HISS predicts that a Si dangling bond (backed by two Si and one O) near the interface of SiO2 on Si(001) (model 3) (0.7 Å into the Si from interface 2, total charge -1, reaction: Si-H + H in a bond of the channel → bare Si + H2) (remark: one path at one site in one model; the bonds that change differ from those named; the products have a lower arrangement; the same calculation in HSE06 missed its lab check) has an energy of the final state relative to the neutral dangling bond alone, H2 in the gas and an electron at the conduction edge of Si of 0.93 eV.